Computed values

With r2SCAN on r2SCAN+rVV10 geometries, we obtain for the adsorbed product of the step O-H* + O-Zr(C5H5)(NMe2)2* → (O)2Zr(C5H5)(NMe2)* + HNMe2 (earlier: ZrCp(NMe2)3 binds at O-H and loses NMe2 as HNMe2) on hydroxylated monoclinic ZrO₂(-111) surface (4.5 bridging OH/nm²) (coverage = 0.75/nm2) (remark: the product may have lower forms) a vacuum-level shift upon adsorption (vs. the adsorbate-free surface) of 0.07 eV. With r2SCAN on r2SCAN+rVV10 geometries, we obtain for the adsorbed product of the step O-Zr(C5H5)(NMe2)2* + H2O → O-Zr(C5H5)(NMe2)(OH)* + HNMe2 (earlier: ZrCp(NMe2)3 binds at O-H and loses NMe2 as HNMe2) on a-Ta₂O₅ (4.7 OH/nm²) (coverage = 0.79/nm2) (remark: one small patch, and a learned potential made the glass; the surface is metastable, as it has a lower form; the product may have lower forms) a vacuum-level shift upon adsorption (vs. the adsorbate-free surface) of -0.44 eV. Calculations on the adsorbed product of the step Si2Cl6 → SiCl3* + SiCl3* (SiCl3 = trichlorosilyl) on bare wurtzite ZnO(10-10) (coverage 0.75 per nm²) with r2SCAN on r2SCAN+rVV10 geometries (remark: the product may have lower forms) yield a vacuum-level shift upon adsorption (vs. the adsorbate-free surface) of 0.23 eV. With r2SCAN on r2SCAN+rVV10 geometries, we obtain for intact adsorbed SiCl2 on hydroxylated monoclinic HfO2(-111), with 2.3 terminal OH and 2.3 bridging OH per nm² (coverage 0.76 per nm²) (remark: at best metastable, as a reacted form is lower) a vacuum-level shift upon adsorption (vs. the adsorbate-free surface) of 0.74 eV. Calculations on reacted H2O2 (split into OH (on As) and OH (on Ga)) on pristine In₀.₅Ga₀.₅As (110) facet (coverage = 0.69/nm2) with r2SCAN on r2SCAN+rVV10 geometries (remark: the alloy is an ordered stand-in; other products may be lower) yield a vacuum-level shift upon adsorption (vs. the adsorbate-free surface) of 0.02 eV. Calculations on intact adsorbed pyridine on bare β-Ga₂O₃ (010) surface (coverage = 0.73/nm2) with r2SCAN on r2SCAN+rVV10 geometries (remark: the surface is metastable, as it has a lower form) yield a vacuum-level shift upon adsorption (vs. the adsorbate-free surface) of -1.26 eV. With r2SCAN on r2SCAN+rVV10 geometries, we obtain for the adsorbed product of the step S-H* + ZnEt2 → S-ZnEt* + C2H6 on SH/H-terminated Ge(100)-(2×1) (one of each per dimer, all SH on the same side of the dimer row) (coverage = 0.78/nm2) (remark: the product may have lower forms) a vacuum-level shift upon adsorption (vs. the adsorbate-free surface) of -0.18 eV. Calculations on intact adsorbed MgCp2 on clean (101) face of TiO₂ in the anatase structure (coverage = 0.86/nm2) with r2SCAN on r2SCAN+rVV10 geometries (remark: partly dissociated, with a bond stretched by over 18%) yield a vacuum-level shift upon adsorption (vs. the adsorbate-free surface) of -0.07 eV. With r2SCAN on r2SCAN+rVV10 geometries, we obtain for reacted HCl (split into Cl (with no bond to the surface) and H (on N)) on (10-10) surface of GaN with one NH₂ group bound to each outermost gallium atom and one hydrogen atom to each outermost nitrogen atom (coverage = 1.01/nm2) (remark: other products may be lower) a vacuum-level shift upon adsorption (vs. the adsorbate-free surface) of 0.82 eV. With r2SCAN on r2SCAN+rVV10 geometries, we obtain for the adsorbed product of the step O-H* + O-NbF4* → (O)2NbF3* + HF (earlier: NbF5 monomer binds at O-H and loses F as HF) on a-SiO₂ (4.1 OH/nm²) (coverage = 0.69/nm2) (remark: one small patch, and a learned potential made the glass; the surface is metastable, as it has a lower form; the product may have lower forms) a vacuum-level shift upon adsorption (vs. the adsorbate-free surface) of 0.10 eV. With r2SCAN on r2SCAN+rVV10 geometries, we obtain for the adsorbed product of the step OH* + H2O2 → OOH* + H2O on hydroxylated bixbyite In2O3(111), with 3.4 bridging OH per nm² (coverage 0.56 per nm²) (remark: the product may have lower forms) a vacuum-level shift upon adsorption (vs. the adsorbate-free surface) of 0.00 eV. With r2SCAN on r2SCAN+rVV10 geometries, we obtain for intact adsorbed COS on bare, unpassivated (0001) surface of the α polymorph of Al₂O₃ (coverage = 0.73/nm2) a vacuum-level shift upon adsorption (vs. the adsorbate-free surface) of 0.23 eV. With r2SCAN on r2SCAN+rVV10 geometries, we obtain for intact adsorbed TiCl4 on pristine GaAs (110) facet (coverage = 0.74/nm2) a vacuum-level shift upon adsorption (vs. the adsorbate-free surface) of 0.43 eV.